r2SCAN shifted to the HSE06 gap run on KMgCl3·6H2O [C2/c, monoclinic] finished: RI at 589 nm (along a) = 1.49, refractive index at 589 nm for light polarized along c = 1.50, real part of the refractive index for E ∥ b at 589 nm = 1.52; vs measured: KMgCl3(H2O)6 (carnallite, Pnna): refractive index 1.474 (single crystal, at 589 nm, single listed index), refractive index 1.475 (single crystal, at 589 nm)
r²SCAN run on CrMnFeGa [F-43m, cubic] finished: Fermi-level density of states = 0.62 per eV per atom
r2SCAN+rVV10 run on AuBiSb2 [C2/m, monoclinic] finished: single-crystal elastic constant C44 = 45.1 GPa, single-crystal elastic constant C55 = 30.9 GPa, single-crystal elastic constant C66 = 23.9 GPa, single-crystal elastic constant C15 = 34.2 GPa, single-crystal elastic constant C25 = -14.6 GPa, single-crystal elastic constant C35 = -2.9 GPa
r²SCAN run on Sc3Rh4As4 [Immm, orthorhombic] finished: perceptual lightness L* = 76, CIELAB red-green coordinate a* = 1, CIELAB b* = -1, C* = 1
r2SCAN+rVV10 run on C15H11I2MnN3 [C2/c, monoclinic] finished: shortest C–H distance = 1.08 angstrom, shortest C–N distance = 1.33 angstrom, shortest Mn–N distance = 2.18 angstrom, shortest Mn–I distance = 2.70 angstrom
r²SCAN run on MnInTiSe3 [P21/m, monoclinic] finished: single-crystal elastic constant C11 = 70.5 GPa, single-crystal elastic constant C12 = 20.5 GPa, single-crystal elastic constant C13 = 13.1 GPa, single-crystal elastic constant C22 = 80.7 GPa, single-crystal elastic constant C23 = 19.8 GPa, single-crystal elastic constant C33 = 33.8 GPa
r²SCAN run on CaVTeO6 [P-31c] finished: shear modulus G = 49.1 GPa, modulus of elasticity = 128 GPa, Poisson's ratio ν = 0.31, mass per unit volume = 4.58 g/cm^3, bulk modulus (K) = 99.2 GPa, universal anisotropy = 1.2
r2SCAN+rVV10 run on Pu(IO3)4 [P42/n, tetragonal] finished: average Bader charge of Pu = 2.63 e, average Bader charge of I = 2.71 e, average Bader charge of O = -1.12 e
r2SCAN+rVV10 run on ZrTeSe [C2/m] finished: Vzz at the Zr nucleus = -2.86 ×10²¹ V/m², quadrupole asymmetry parameter for zirconium = 0.22, unsigned quadrupole coupling constant (QCC) of Zr = 12.2 MHz, highest-frequency Zr NQR line = 3.62 MHz, Vzz at the Te nucleus = -4.52 ×10²¹ V/m², quadrupole asymmetry parameter for tellurium = 0.83
r²SCAN run on CaCu2BS4 [I-42m, tetragonal] finished: unsigned quadrupole coupling constant (QCC) of Cu = 8.91 MHz, highest-frequency Cu NQR line = 4.45 MHz, Vzz at the B nucleus = 0.16 ×10²¹ V/m², quadrupole asymmetry parameter for boron = 0.00, unsigned quadrupole coupling constant (QCC) of B = 0.156 MHz, highest-frequency B NQR line = 0.078 MHz
r2SCAN+U run on Zn3CoAl8O16 [P-4m2, tetragonal] finished: compression modulus = 212 GPa
r²SCAN run on SrMg2Au4 [I4/mmm, tetragonal] finished: average Bader volume per Sr atom = 17.3 Å3, average Bader volume per Mg atom = 6.3 Å3, average Bader volume per Au atom = 28.4 Å3